{"formula": "Ta₄NbV₂", "sg": "P2₁/m", "xc": "r²SCAN", "remark": "doubtful: it includes the strain energy of another functional's geometry", "formation energy referenced to the R3̄m phases of Ta₄Nb₃ and Ta₄V₃ [meV/atom]": 10.10}